Calculated properties

r2SCAN run on TmAg3Zn2 (C2221) (remark: 4f moments left out) finished: magnetic moment = 0.0 μB per atom
r2SCAN0 run on NaYCl4 (P2/c, no. 13) finished: calculated smallest direct gap = 7.31 eV, density = 2.57 g/cm³, energy relative to the most stable decomposition products = -1 meV atom⁻¹